Calculated properties

With DFT-r2SCAN, we obtain for the (001) TeZr₂ surface [C2/m, No. 12] (remark: on (001), next to Zr) a r2SCAN H₂O* dissociation barrier of 0.60 eV, an E_ads(dissociated H₂O, adjacent fragments, r2SCAN) of -2.05 eV and a r2SCAN TS energy for H₂O dissociation relative to the gas-phase molecule and clean surface of -0.169 eV.
Calculations on Pb15Zr16GeO48 [Imm2] with DFT-HSE06 yield a calculated bandgap energy of 3.6 eV.
With DFT-HSE06, we obtain for CaHNaO₄Si [P2₁, No. 4] a calculated bandgap energy of 6.3 eV.
With r2SCAN+rVV10, we obtain for the (210) luzonite-type Ga₃InP₄ surface [P4̄3m, No. 215] a surface energy γ of 1.2 J/m^2.